First-principles data

We ran MACE-MPA-0 (machine-learned potential) on Sr₂TiBiO₆ (strontium titanium bismuth oxide) in P4/mmm and found that its bulk modulus B is 126 GPa.
When rock-salt neodymium monoselenide in Fm3̄m is calculated with MACE-MPA-0 (machine-learned potential), the bulk modulus B is 68 GPa.